Simulation summary

Crystal; Case; Theory; Remark; ΔE vs. 0.5 SrTiO₃ (perovskite) + 0.5 LaGaO₃ (perovskite) [meV per formula unit]
La/Ga co-doped SrTiO₃ perovskite (4 La replacing Sr and 4 Ga replacing Ti per 8 f.u.); one quasi-random realization, no residual stress; DFT (PBEsol); not checked against measurements; 12.3